Simulation summary

crystal, case, method, "average dynamical charge of Gd, Born (transverse) [e]", "average dynamical charge of Hf, Born (transverse) [e]", "average dynamical charge of Zr, Born (transverse) [e]", "average dynamical charge of O, Born (transverse) [e]"
Gd-doped monoclinic Hf0.5Zr0.5O2 (P21/c) with Gd on 6.25% of cation sites and charge-compensating vacancies on 1.56% of O sites, "polar-phase (001) in-plane lattice, ε∥ = -1%, this phase in its lowest-energy epitaxial orientation, single quasirandom Hf15Zr15Gd2O63 supercell", r2SCAN+rVV10, 3.96, 5.15, 5.23, -2.60